1. Y3Cu2Pd2Ga4 (space group Cm), +3% biaxial strain in the (001) plane: r²SCAN electronic density of states near the Fermi level (within about 0.4 eV) 0.559 states/eV per atom, strain energy 10.50 meV/atom, ⟨σ$_{∥}$⟩ (tension positive) 3.115 GPa
2. SnGePb4 (space group P-3m1), at 1 GPa: r²SCAN electronic density of states near the Fermi level (within about 0.4 eV) 0.244 states/eV per atom
3. monoclinic tungsten ruthenium oxide WRu$_{3}$O$_{8}$ (space group C2/m), 5 GPa: PBEsol electronic density of states near the Fermi level (within about 0.4 eV) 0.542 states/eV per atom
4. orthorhombic tantalum niobium molybdenum sulfide TaNb$_{2}$MoS$_{8}$ (space group Pmm2), 1.5 GPa: MS1 electronic density of states near the Fermi level (within about 0.4 eV) 0.537 states/eV per atom